Simulation summary

Q: What does PBEsol ΔSCF on r2SCAN+rVV10 geometries give for a Cl atom (in Cl4Ta; bonded to Ta, and to Hf of the surface) of the adsorbed product of the step O-H* + TaCl5 → O-TaCl4* + HCl on OH-terminated m-HfO<sub>2</sub>(001) (7.6 bridging OH nm⁻²) (coverage 0.95 × 10¹⁴ cm⁻²) (remark: not checked against measurements; the product may have lower forms)?
A: The core-level Cl 2p3/2 binding-energy shift (relative to Cl bonded to Ta in gaseous TaCl5, a mean over 5 such atoms) is -2.08 eV.

Task: estimate the PBEsol ΔSCF on r2SCAN+rVV10 geometries result for a Cl atom (bonded to B) of intact adsorbed BCl3 on AlN(10-10), with one NH2 on each top Al and one H on each top N (coverage 1.08 per nm²) (remark: not checked against measurements).
Answer: core-level Cl 2p3/2 binding-energy shift (relative to Cl bonded to B in gaseous BCl3) -3.62 eV